{"compound": "amorphous InGaZnO4 (cooled at 270 K/ps)", "system": "O atom (bonded to 2 Ga and 2 Zn; 2.61 Å from the defect) at interstitial H (charge +1; as a hydroxyl; nearest metals Ga at 2.3 Å, In at 2.5 Å, Ga at 2.5 Å, Zn at 2.6 Å and Ga at 2.7 Å)", "method": "HSE06 on r²SCAN geometries", "remark": "such values missed their lab check; a learned potential made the glass", "quadrupole coupling C_Q of ¹⁷O [MHz]": -2.46}